[hybrid DFT (HSE06)] alpha-quartz silicon dioxide, Al-Cu pair (Al_Si–Cu_i), in its lowest form at each charge (remark: not checked against measurements): relaxation volume (charge 0) = 21.5 Å³, slope of the formation energy with tensile biaxial strain in the (001) plane (charge 0) = -94 meV/%, slope of the formation energy with tensile strain under uniaxial stress along [100] (charge 0, minimum over orientations) = -57 meV/%, slope of the formation energy with tensile strain under uniaxial stress along [100] (charge 0, maximum over orientations) = -30 meV/%
[harmonic transition-state theory on rev-vdW-DF2] H transfer from the CH3CH(CH2)CH3 ligand of adsorbed Ru(CH3CH(CH2)CH3)F4 to the Al/Ru-terminated RuAl(110) surface, giving Ru(CH3C(CH2)CH3)F4* + H* (remark: this method missed its lab check on barriers): log10 of the forward rate constant in s⁻¹ (200 °C) = 5.9, log10 of the forward rate constant in s⁻¹ (300 °C) = 7.1, log10 of the forward rate constant in s⁻¹ (400 °C) = 7.9, log10 of the backward rate constant in s⁻¹ (300 °C, per site at unit coverages) = 1.6
[hybrid DFT (HSE06)] sapphire (aluminum oxide), C-Zn pair (C_Al–Zn_Al), charge +1, spin 1/2, about C1 symmetry, nucleus: O with 2 Al at 1.83 to 1.91 Å and 1 Zn at 1.94 Å, with the most spin: net p spin on the atom (in its PAW sphere) = 0.650 electrons
[LAK on r2SCAN geometries] amorphous In2O3, O atom (bonded to 4 In; 2.78 Å from the defect) at an O vacancy holding one H (charge +1; as H on metal; the missing O was bonded to 4 In; nearest metals In at 2.3 Å, In at 2.4 Å, In at 2.5 Å, In at 2.5 Å and In at 3.0 Å) (remark: such values missed their lab check; a learned potential made the glass): quadrupole coupling C_Q of ¹⁷O = 2.00 MHz
[HSE06 on r2SCAN geometries] Si [Fd-3m], interstitial Al at the perfect screw dislocation, Burgers vector 1/2⟨110⟩, line along ⟨110⟩, core structure: glide set, reconstructed with a double period, one defect per 15.4 Å of line (remark: the same calculation in r2SCAN missed its lab check): binding energy to the dislocation (positive if they attract, Fermi level at mid-gap, charge 0 at the core and +1 in the bulk) = 1.37 eV, binding energy to the dislocation (positive if they attract, charge +1) = 1.25 eV
[LAK on r2SCAN geometries] amorphous InGaZnO4 of low density (5.24 g/cm³), O atom (bonded to 1 In, 1 Ga and 1 Zn; 2.90 Å from the defect) at an O vacancy with one H 2.8 Å away (charge -1; as H on metal; the missing O was bonded to 2 Ga and 2 Zn; the metals nearest to the vacant site are Ga at 1.5 Å, Ga at 1.6 Å, Zn at 2.5 Å, Zn at 2.8 Å and Ga at 3.6 Å) (remark: such values missed their lab check; a learned potential made the glass; metals trap two of the electrons, and in HSE06 such forms are almost never as stable as charge +1): quadrupole coupling C_Q of ¹⁷O = 3.69 MHz
[DFT (r2SCAN)] amorphous multicomponent oxide with In, Ga and Zn cations in a mole ratio of 10:1:1, O atom (bonded to 4 In; 3.32 Å from the defect) at interstitial H (charge -1; as a hydroxyl; nearest metals In at 2.7 Å, In at 2.8 Å, In at 2.8 Å, In at 3.0 Å and In at 3.0 Å) (remark: not checked against measurements; a learned potential made the glass; metals trap two of the electrons, and in HSE06 such forms are almost never as stable as charge +1; includes a lasting rearrangement of the glass; without the cell's charged background, about 0.2 eV higher per unit of positive charge; with the core hole its sign may differ): initial-state O 1s binding-energy shift (relative to its element's mean in the defect-free film) = -0.08 eV, initial-state O 1s binding-energy shift (relative to the same atom without the defect) = -0.38 eV
[rev-vdW-DF2//r2SCAN+rVV10] α-AlF3, (11-20) surface, reaction Al* + F* + SiBr4(g) → AlBr* + SiFBr3(g) at a top Al atom (originally bonded to 5 F), 1.39 nm² cell (remark: not checked against measurements): reaction energy of the ligand's uptake = -0.19 eV
[DFT (PBEsol)] BaTiO3 perovskite, (001) film clamped to the lattice of LaNiO3, space group P4mm, pseudocubic axes a ≤ b, single domain at 0 K and fixed strain (remark: the same calculation in r2SCAN+rVV10 missed its lab check; the cell is polar, so this may be a frozen ferroelectric's response): permittivity between fields of ±1 MV/cm (normal to the film) = 17.3, polarization induced by 1 MV/cm (normal to the film) = 1.44 μC/cm², energy density stored at 1 MV/cm (normal to the film) = 0.72 J/cm³
[PBEsol ΔSCF on r2SCAN+rVV10 geometries] Ir(111) with a quarter monolayer of O adsorbed at fcc hollows in a (2×2) pattern, Al atom (in C3H9AlN; bonded to N, and to O and 2 Ir of the surface) of reacted AlH3(NMe3) (split into C3H11AlN (on Ir and O) and H (on Ir)), coverage 0.98 per nm² (remark: not checked against measurements; other products may be lower): core-level Al 2p3/2 binding-energy shift (relative to Al bonded to 3 H and N in gaseous AlH3(NMe3), after adding the adsorbate-free surface's work function) = 0.31 eV
[optB86b-vdW on r2SCAN geometries] Nb4N3 [I4/mmm, tetragonal], vacancy-assisted La migration, on Nb's site, paired with a vacancy of Nb (remark: the same calculation in r2SCAN missed its lab check): activation energy of diffusion at a fixed vacancy concentration = 3.11 eV
[DD-PBE0 on HSE06 geometries] wurtzite AlN [P63mc], Y on Al's site next to a vacancy of N, charge -2, spin 1/2, about Cs symmetry, nucleus: Al with 3 N at 1.93 to 1.98 Å, 2.8 Å from the atom with the most spin: quadrupole coupling eQVzz/h of ²⁷Al = -10.3 MHz, net spin on the atom (in its Voronoi cell) = 0.076 electrons